Computed values

crystal	space group	case	theory	remark	result
Al$_6$P$_5$As	P3m1, trigonal	under biaxial strain of +2% in the (0001) plane, other dimensions fixed	DFT (PBEsol)	without LO-TO splitting	highest-frequency Γ mode without LO–TO splitting 456 cm-1
WMoO6	-	sheet, +0.75% biaxial strain in its plane	DFT (LDA)	doubtful	valence band maximum below the vacuum level 8.36 eV
Li$_5$PO	F-43m, cubic	-	DFT (PBE)	-	harmonic mean of the directional hole effective masses 0.300 m_0
Fe3Mn6GeSi2	P-3m1	-1.5% biaxial strain in the (0001) plane	MACE-MPA-0 (machine-learned potential)	-	mean atomic volume 11.2 Å³/atom
HfPdTe$_4$	P2/m, monoclinic	-	r²SCAN+rVV10	-	mean atomic volume 28.4 Å³/atom
TaNbMo2Al12	Pmmm	-3.6% uniaxial strain along [100], other dimensions held	revTPSS	-	mean density of states in a window of roughly ±0.4 eV centred on E$_F$ 0.349 states/eV per atom
ordered W$_{0.5}$Mo$_{0.5}$Al$_5$	P312, trigonal	at a pressure of 4 GPa	DFT (PBEsol)	-	mean density of states in a window of roughly ±0.4 eV centred on E$_F$ 0.184 states/eV per atom
tetragonal strontium carbide	I4/mmm, tetragonal	-	PET-OMAD-S (machine-learned potential)	-	minimum optical phonon frequency ω$_{min}$ at the Γ point (imaginary modes negative) 186.6 cm-1
MoReSe$_4$	P-6m2, hexagonal	-	vdW-DF-C09	-	mean density of states in a window of roughly ±0.2 eV centred on E$_F$ 0.628 states/eV per atom; largest on-site spin moment 0.000 μ_B
Zr$_5$Nb	Pmm2, orthorhombic	-	DFT (PBEsol)	-	mean atomic volume 21.4 Å³/atom
Li$_2$TaNbO$_6$	R3, rhombohedral	under biaxial strain of +2% in the (0001) plane, other dimensions fixed	DFT (PBE)	doubtful	CBM effective mass 1.43 m_0
ordered Mo$_{0.25}$W$_{0.75}$S$_2$	Imm2, orthorhombic	under biaxial strain of -1% in the (010) plane	PET-MAD-S 1.6+D3(BJ) (machine-learned potential)	-	E$_{strained}$ − E$_{unstrained}$ 3.561 meV atom⁻¹; mean in-plane stress σ$_∥$ (positive = tensile) -3.188 GPa
Zr$_2$Ti$_2$Hf$_3$Si$_5$	C2, monoclinic	at a pressure of 1.5 GPa	r²SCAN+rVV10	-	mean density of states in a window of roughly ±0.4 eV centred on E$_F$ 0.616 states/eV per atom
Sr$_2$BN$_2$I	R-3m, rhombohedral	-	HSE06@PBE	-	calculated lowest direct bandgap 4.098 eV
platinum ditelluride (PtTe$_2$)	-	2D sheet	DFT (PBE)	-	mean in-plane stiffness (2D Young's modulus) 65.04 N/m
Cu$_3$In$_2$AlO$_6$	C2/m, monoclinic	at a pressure of 3 GPa	AM05	doubtful	harmonic mean of the directional hole effective masses 3.685 m_0